DFT results

Formula & Case & Method & Remark & TS energy shift, covered minus clean surface, gas-referenced [eV] \\
\hline
HCOOH(ads) → HCOO(ads) + H(ads) on Ru(0001) at a PhEt precoverage of 1.3 nm⁻² & 1.59 nm² cell, PhEt: ethylbenzene & RPBE//rev-vdW-DF2 & the clean surface's cell may differ in width & 0.10 \\